With RPBE, we obtain for H diffusion along the coherent interface of Rh(111) with Ru(0001) (surface cell ratio 1:1, misorientation 0°, Ru strain ε1 = -0.6%, ε2 = -0.6%) (remark: the same calculation in r2SCAN missed its lab check; an idealized interface) an energy of the segregated solute minus that at its most stable site in bulk Rh of -0.04 eV. Calculations on Te diffusion along the Σ5 (310)[001] symmetric tilt grain boundary in fcc Rh with PBEsol (remark: the same calculation in r2SCAN missed its lab check) yield an energy of the segregated solute minus that at its most stable site in bulk Rh of -1.06 eV. Calculations on Pd diffusion along the coincidence interface of Rh(111) with O-terminated α-quartz SiO2(0001) (13:4 supercell match, relative rotation 13.9°, with the strain (-1.5% and -1.5%) applied to SiO2) with RPBE (remark: the same calculation in r2SCAN missed its lab check; an idealized interface) yield an energy of the segregated solute minus that at its most stable site in bulk Rh of -0.55 eV.